Computed values

formula  space group  method  remark  relative energy (rocksalt phase = 0) [meV atom⁻¹]
gamma-germanium telluride  Pnma  DFT (LDA)  -  61.64
GeSe  F-43m  DFT (LDA)  doubtful: it includes the strain energy of another functional's geometry  388.0